Simulation summary

formula  space group  system  functional  remark  result
OH-terminated amorphous InGaZnO<sub>4</sub> (6.9 OH nm⁻²)  -  band of the O-H stretch of OH bonded to Ga (one mode per cell) at the reacting site after the step O-H* + SiMe3(NMe2) → O-SiMe3* + HNMe2, simulation cell of 1.2 nm²  rev-vdW-DF2  such values missed their lab check in r2SCAN+rVV10; one small patch, and a learned potential made the glass; the product may have lower forms  harm. freq. 3665 cm-1
α-cristobalite SiO<sub>2</sub>(101) slab bearing 4.9 single silanols (≡Si-OH) per square nanometer of surface  -  band of the O-H stretch of OH bonded to Mg and Si (one mode per cell) at the reacting site after the step O-SiMe3* + MgCp2 → O-Mg(C5H5)* + Si(C5H5)Me3 (earlier: SiMe3(NMe2) binds at O-H and loses NMe2 as HNMe2), simulation cell of 1.6 nm²  DFT-PBEsol  such values missed their lab check in r2SCAN+rVV10; the product may have lower forms  harm. freq. 3640 cm-1
OH-covered monoclinic HfO<sub>2</sub>(-111) (2.3 terminal OH nm⁻², 2.3 bridging OH nm⁻²)  -  band of the bend of OH bonded to two Hf (the lower in wavenumber of 2 such; 2 modes per cell) at the reacting site before the step O-H* + Si(nPr)Cl3 → O-Si(nPr)Cl2* + HCl, simulation cell of 1.3 nm²  DFT-PBEsol  such values missed their lab check in r2SCAN+rVV10  harmonic vibrational frequency (intensity-weighted average) 1015 cm-1
clean Mo(110)  -  band of the rock of CH3 bonded to C (mixed with the C-C stretch of CH3 bonded to C; the 3rd highest in wavenumber of 3 such; 2 modes per cell) at the reacting site after the step AlMe2(OiPr) → AlMe(OiPr)* + Me*, simulation cell of 1.1 nm²  rev-vdW-DF2  such values missed their lab check in r2SCAN+rVV10; the product may have lower forms  harmonic vibrational frequency (intensity-weighted average) 888 cm-1
β-Si<sub>3</sub>N<sub>4</sub>(0001) with surface densities of 6.0 nm⁻² for NH<sub>2</sub> and 6.0 nm⁻² for NH  -  band of the rock of NH2 bonded to Hf (one mode per cell) at the reacting site before the step N-H* + N-Hf(NH2)3* → (N)2Hf(NH2)2* + NH3 (earlier: HfCl4 binds at N-H and loses Cl as HCl, then NH3 replaces the grafted group's Cl with NH2, releasing HCl (three times)), simulation cell of 1.5 nm²  rev-vdW-DF2  such values missed their lab check in r2SCAN+rVV10; less sure, as it couples to atoms that were held  harm. freq. 620 cm-1
clean Ru(0001)  -  band of the Ni-C stretch of C bonded to Ni and O (one mode per cell) at the reacting site after the step Ni(CO)4 → Ni(CO)3* + CO*, simulation cell of 1.0 nm²  r²SCAN+rVV10  such values missed their lab check in r2SCAN+rVV10; the product may have lower forms  harm. freq. 504 cm-1
hydroxyl-covered (0001) face of alpha-Al<sub>2</sub>O<sub>3</sub> with 15.3 bridged OH groups/nm²  -  band of the O-H stretch of OH bonded to two Al (3 modes per cell) at the reacting site after the step O-H* + (O)2MoF4* → (O)3MoF3* + HF (earlier: MoF6 binds at O-H and loses F as HF, then the grafted group loses F as HF to another O-H), simulation cell of 1.4 nm²  DFT-PBEsol  such values missed their lab check in r2SCAN+rVV10; the product may have lower forms  harmonic vibrational frequency (intensity-weighted average) 3696 cm-1
Si(111) with a full monolayer of CH<sub>3</sub> groups in on-top sites  -  band of the Si-C stretch of CH3 bonded to Si (9 modes per cell), simulation cell of 1.2 nm²  DFT-PBEsol  -  harmonic vibrational frequency (intensity-weighted average) 671 cm-1
4H-silicon carbide  -  arsenic-for-silicon substitution neighboring nitrogen at an interstitial site, 4H polytype, charge +1, C1 symmetry, local vibrational mode: the highest of 4, mainly a stretch of C-N  DFT (r2SCAN)  -  harm. freq. 1395 cm-1; harmonic vibrational frequency with the defect's ¹⁴N replaced by ¹⁵N 1374 cm-1; harmonic vibrational frequency with carbon-13 substituted for carbon-12 at a neighbouring site 1.35 Å from the defect's nitrogen atom 1367 cm-1
wurtzite zinc oxide  P6<sub>3</sub>mc  sodium-for-zinc substitution neighboring a silicon-for-zinc substitution, charge +1, C1 symmetry, local vibrational mode: the 3rd highest of 4  RPBE at r²SCAN's lattice  its lab check passed, but had no case like this  harm. freq. 811 cm-1
bare p(2x2) Ge(100) slab with buckled Ge–Ge dimers  -  band of the scissor of CH2 bonded to C and N (mixed with the antisymmetric deformation of CH3 bonded to N; antisymmetric deformation of CH3 bonded to C; 4 modes per cell) at the reacting site after the step Hf(NEtMe)4 → Hf(NEtMe)3* + NEtMe*, simulation cell of 1.3 nm²  DFT-PBEsol  another conformer than in r2SCAN+rVV10; the product may have lower forms  harmonic vibrational frequency (intensity-weighted average) 1408 cm-1
magnesium oxide (MgO)  Fm-3m  aluminum-for-magnesium substitution neighboring a boron-for-magnesium substitution, charge +1, Cs symmetry, local vibrational mode: the 3rd highest of 3  HSE06 at r²SCAN's lattice  its lab check passed, but had no case like this  harm. freq. 798 cm-1